Simulation summary

Formula, Space group, Method, Remark, Energy of mixing from KCrF3 and KMgF3 in the C2/m structure [meV/atom]
CrF₆K₂Mg, I4/mmm, r²SCAN, doubtful: it includes the strain energy of another functional's geometry, 10.67